Simulation summary

compound, space group, case, theory, remark, result, experiment
Co4Al3Ge, Pmmm, -, DFT (PBEsol), -, N(E) within ~0.4 eV of E_F 0.531 states/eV per atom; spin polarization near E_F 24.75 %; max. atomic spin moment m_s 0.445 Bohr magnetons, -
HfGaS, P4/nmm, "neutral S_{Ga} defect, 48-atom cell, chemical potentials of the pure elements", r2SCAN meta-GGA, -, defect formation enthalpy ΔH_f -1.4 eV, -
NiBi2F8, C2/m, -, r²SCAN+rVV10, not the ground state; doubtful, m_e* 7.81 m_0, -
Rb2Zn3O4, C2/c, "neutral V_{O} defect (site 1 of 2), periodic cell with 36 atoms", RS-DDH, -, calculated largest E_g near the Fermi energy 3.527 eV; calculated highest occupied to lowest unoccupied eigenvalue gap 3.527 eV, -
In2Al5P3As4, P1, "neutral V_{In} defect (next to 1 As and 3 P), periodic cell with 42 atoms", PBEsol+D3, -, calculated highest occupied to lowest unoccupied eigenvalue gap 0.000 eV, -
PdNi4(100) slab, I4/mmm, slab thickness = 8.9 Å, HISS, "doubtful: the cells may be in different spin or electronic states, so their differences needn't come from the stated change", N(E) within ~0.2 eV of E_F 0.226 states/eV per atom; spin polarization near E_F -1.34 %; max. atomic spin moment m_s 1.015 Bohr magnetons, -
tellurantimony (Sb2Te3), -, -, r2SCAN meta-GGA, -, calculated largest E_g near the Fermi energy 0.290 eV; calculated highest occupied to lowest unoccupied eigenvalue gap 0.290 eV, band gap = 0.3 eV (300 K)
ZrSn2SSe5, Cm, "two-dimensional crystal, layer number N = 1", HSE06+D3, -, avg. NN distance r_NN 2.630 Å; separation of the outermost nuclei along the surface normal 3.354 Å; unit-cell edge length a 3.784 Å; length of lattice vector b 19.69 Å, -